Formula  System  Functional  Remark  Result
TS(RhH(CO)<sub>3</sub> + H<sub>2</sub> → RhH<sub>3</sub>(CO)<sub>3</sub>, gas-phase oxidative addition)  singlet path, step 2 of 2  ωB97X-D3(BJ)  -  magnitude of the imaginary frequency 793 cm-1; total Hirshfeld charge on the first reactant's atoms 0.06 e
gas-phase protolysis transition state [MoF<sub>6</sub>···HN(CH<sub>3</sub>)<sub>2</sub>]‡ leading to Mo(N(CH<sub>3</sub>)<sub>2</sub>)F<sub>5</sub> + HF  singlet path  ωB97X-D3(BJ)  -  magnitude of the imaginary frequency 260 cm-1; total Hirshfeld charge on the first reactant's atoms -0.13 e
transition state of the gas-phase ligand exchange Ru(Me-amd)2(CO)2 + Al(CH3)3 → Ru(Me-amd)(CH3)(CO)2 + Al(Me-amd)(CH3)2  singlet path, step 2 of 2; Me-amd: N,N'-dimethylacetamidinate  ωB97X-D3(BJ)  -  magnitude of the imaginary frequency 102 cm-1; total Hirshfeld charge on the first reactant's atoms 0.10 e
transition state of the gas-phase reaction MoOCl4 + SiH(OSiH3)3 → MoO(Si(OSiH3)3)Cl3 + HCl  singlet path; second reactant: a molecular model of a hydride; surface modeled: silica  ωB97X-V  -  magnitude of the imaginary frequency 877 cm-1; Mo-H distance (additional bond between the two reactants) 1.91 Å; Mo-H Mayer bond order (additional bond between the two reactants) 0.24; total Hirshfeld charge on the first reactant's atoms -0.05 e
the transition state of the gas-phase ligand exchange PtCl2(CO)2 + SiH3N(CH3)2 → Pt(N(CH3)2)Cl(CO)2 + SiH3Cl  singlet path  ωB97X-D3(BJ)  -  magnitude of the imaginary frequency 224 cm-1; total Hirshfeld charge on the first reactant's atoms 0.09 e
transition state of the gas-phase abstraction Pt(CH3)2(cod) + H → Pt(cyclo[CH2CH2CHCHCH2CHCHCH])(CH3)2 + H2  doublet path; cod: 1,5-cyclooctadiene  ωB97X-D3(BJ)  -  magnitude of the imaginary frequency 1404 cm-1; total Hirshfeld charge on the first reactant's atoms 0.03 e; net spin population on the first reactant's atoms 0.51
transition state of the gas-phase ligand exchange Ir(MeCp)(chd) + AlCl3 → Ir(chd)Cl + Al(MeCp)Cl2  singlet path, step 1 of 2; chd: 1,3-cyclohexadiene  ωB97X-D3(BJ)  -  magnitude of the imaginary frequency 102 cm-1; total Hirshfeld charge on the first reactant's atoms 0.33 e
transition state of the gas-phase reaction MoO2Br2 + Si(NH2)4 → MoO(OSi(NH2)3)(NH2)Br2  singlet path; second reactant: a molecular model of an amino group; surface modeled: silicon nitride  ωB97X-V  another of the model's groups binds in the highest saddle, which may lie too low  magnitude of the imaginary frequency 51 cm-1; Mo-N distance (additional bond between the two reactants) 2.45 Å; Mo-N Mayer bond order (additional bond between the two reactants) 0.37; total Hirshfeld charge on the first reactant's atoms -0.16 e
first-order saddle point along the gas-phase silylation pathway from MoO<sub>2</sub>Cl<sub>2</sub> + SiHCl<sub>3</sub> to MoO<sub>2</sub>(SiCl<sub>3</sub>)Cl + HCl  singlet path  ωB97X-D3(BJ)  -  magnitude of the imaginary frequency 581 cm-1; Mo-H distance (additional bond between the two reactants) 1.99 Å; Mo-H Mayer bond order (additional bond between the two reactants) 0.19; total Hirshfeld charge on the first reactant's atoms -0.05 e
first-order saddle point along the gas-phase silylation pathway from SiH<sub>3</sub>N(CH<sub>3</sub>)<sub>2</sub> + SiH<sub>4</sub> to Si<sub>2</sub>H<sub>6</sub> + HN(CH<sub>3</sub>)<sub>2</sub>  singlet path  ωB97X-D3(BJ)  -  magnitude of the imaginary frequency 262 cm-1; total Hirshfeld charge on the first reactant's atoms 0.34 e
the transition state of the gas-phase reaction MoOCl4 + cyclo[OSiH2OSiH2OSiH2OSiH2] → MoO(OSiH2OSiH2OSiH2OSiH2Cl)Cl3  singlet path; second reactant: a molecular model of a siloxane ring of four Si; surface modeled: silica  ωB97X-D3(BJ)  -  magnitude of the imaginary frequency 152 cm-1; total Hirshfeld charge on the first reactant's atoms 0.12 e
the transition state of the gas-phase reaction RuO4 + HOSiH2OSiH2OH → RuO3(OSiH2OSiH2OH)(OH)  singlet path; second reactant: a molecular model of a pair of neighbouring silanols; surface modeled: silica  ωB97X-D3(BJ)  -  magnitude of the imaginary frequency 1068 cm-1; total Hirshfeld charge on the first reactant's atoms 0.15 e
transition state of the gas-phase protolysis CoCp2 + HI → CoCpI + CpH  doublet path, step 2 of 2  ωB97X-D3(BJ)  -  magnitude of the imaginary frequency 53 cm-1; total Hirshfeld charge on the first reactant's atoms 0.59 e; net spin population on the first reactant's atoms 0.96
the transition state of the gas-phase reaction CoCp(CO)2 + Si(NH2)4 → Co(NH2)(CO)2 + Si(NH2)3(cyclo[CHCHCHCHCH])  triplet path; second reactant: a molecular model of an amino group; surface modeled: silicon nitride  ωB97X-D3(BJ)  another of the model's groups binds in the highest saddle, which may lie too low  magnitude of the imaginary frequency 170 cm-1; Co-N distance (additional bond between the two reactants) 2.13 Å; Co-N Mayer bond order (additional bond between the two reactants) 0.38; total Hirshfeld charge on the first reactant's atoms -0.13 e; net spin population on the first reactant's atoms 1.92
the transition state of the gas-phase oxidative addition Ir(Me-amd)(CO)2 + NH3 → IrH(Me-amd)(NH2)(CO)2  singlet path; Me-amd: N,N'-dimethylacetamidinate  ωB97X-D3(BJ)  -  magnitude of the imaginary frequency 1361 cm-1; total Hirshfeld charge on the first reactant's atoms 0.03 e
the transition state of the gas-phase ligand exchange Al(C2H5)3 + SiH2Cl2 → Al(C2H5)2Cl + SiH2ClCH2CH3  singlet path  ωB97X-D3(BJ)  -  magnitude of the imaginary frequency 120 cm-1; Al-Si distance (additional bond between the two reactants) 2.77 Å; Al-Si Mayer bond order (additional bond between the two reactants) 0.15; total Hirshfeld charge on the first reactant's atoms 0.10 e
gas-phase abstraction TS connecting the reactants WF<sub>6</sub> + CH<sub>3</sub> to the products WF<sub>5</sub> + CH<sub>3</sub>F  doublet path  ωB97X-D3(BJ)  -  magnitude of the imaginary frequency 970 cm-1; W-C distance (additional bond between the two reactants) 3.39 Å; W-C Mayer bond order (additional bond between the two reactants) 0.30; total Hirshfeld charge on the first reactant's atoms -0.25 e; net spin population on the first reactant's atoms 0.51
first-order saddle point along the gas-phase silylation pathway from MoF<sub>5</sub> + Si<sub>2</sub>H<sub>6</sub> to Mo(SiH<sub>3</sub>)F<sub>4</sub> + SiH<sub>3</sub>F  doublet path  ωB97X-D3(BJ)  -  magnitude of the imaginary frequency 246 cm-1; Mo-H distance (additional bond between the two reactants) 1.85 Å; Mo-H Mayer bond order (additional bond between the two reactants) 0.42; Mo-Si distance (additional bond between the two reactants) 3.04 Å; Mo-Si Mayer bond order (additional bond between the two reactants) 0.22; total Hirshfeld charge on the first reactant's atoms -0.36 e
first-order saddle point along the gas-phase silylation pathway from TiCl<sub>4</sub> + SiH<sub>4</sub> to Ti(SiH<sub>3</sub>)Cl<sub>3</sub> + HCl  singlet path  ωB97X-D3(BJ)  -  magnitude of the imaginary frequency 467 cm-1; Ti-H distance (additional bond between the two reactants) 2.05 Å; Ti-H Mayer bond order (additional bond between the two reactants) 0.15; total Hirshfeld charge on the first reactant's atoms -0.08 e
transition state of the gas-phase ligand exchange Si(CH3)3(N(CH3)2) + Si2H6 → SiH(CH3)2(N(CH3)2) + CH3SiH2SiH3  singlet path  ωB97X-D3(BJ)  -  magnitude of the imaginary frequency 419 cm-1; Si-Si distance (additional bond between the two reactants) 2.66 Å; Si-Si Mayer bond order (additional bond between the two reactants) 0.28; total Hirshfeld charge on the first reactant's atoms 0.15 e
the transition state of the gas-phase reaction Mo(CO)5 + Si(OH)2(OSiH3)2 → MoH(OSi(OH)(OSiH3)2)(CO)5  singlet path; second reactant: a molecular model of a geminal silanol; surface modeled: silica  ωB97X-D3(BJ)  -  magnitude of the imaginary frequency 1198 cm-1; C-H distance (additional bond between the two reactants) 1.64 Å; C-H Mayer bond order (additional bond between the two reactants) 0.22; total Hirshfeld charge on the first reactant's atoms 0.27 e
transition structure of the gas-phase MoCl<sub>5</sub> + Si(OCH<sub>3</sub>)(OSiH<sub>3</sub>)<sub>3</sub> → Mo(OSi(OSiH<sub>3</sub>)<sub>3</sub>)Cl<sub>4</sub> + CH<sub>3</sub>Cl reaction  doublet path; second reactant: a molecular model of a methoxy group; surface modeled: silica  ωB97X-D3(BJ)  -  magnitude of the imaginary frequency 602 cm-1; total Hirshfeld charge on the first reactant's atoms -0.15 e; net spin population on the first reactant's atoms 0.98
transition state for conversion of TiF<sub>4</sub> and CH<sub>3</sub>OH into Ti(CH<sub>3</sub>O)F<sub>3</sub> and HF by homogeneous vapor-phase protonolysis  singlet path  ωB97X-D3(BJ)  -  magnitude of the imaginary frequency 592 cm-1; total Hirshfeld charge on the first reactant's atoms -0.12 e
first-order saddle point along the gas-phase silylation pathway from IrH(CO)<sub>4</sub> + SiH<sub>4</sub> to Ir(SiH<sub>3</sub>)(CO)<sub>4</sub> + H<sub>2</sub>  singlet path  ωB97X-D3(BJ)  -  magnitude of the imaginary frequency 1291 cm-1; C-Si distance (additional bond between the two reactants) 2.90 Å; C-Si Mayer bond order (additional bond between the two reactants) 0.13; H-Si distance (additional bond between the two reactants) 2.08 Å; H-Si Mayer bond order (additional bond between the two reactants) 0.16; total Hirshfeld charge on the first reactant's atoms 0.29 e